Simulation summary

Compound	Case	Theory	Length of the shortest adsorbate-to-surface O-Zr bond [Å]	Largest change in O–O bond distance upon adsorption [Å]
O2 adsorbed on the hydroxylated monoclinic ZrO2 (-111) surface (4.5 bridging OH/nm²)	coverage 0.75 per nm², intact	r2SCAN+rVV10	2.71	0.001